DFT results

With r²SCAN, we obtain for corundum-type indium(III) sulfide a rigidity modulus of 28 GPa and an elastic modulus (E) of 75 GPa.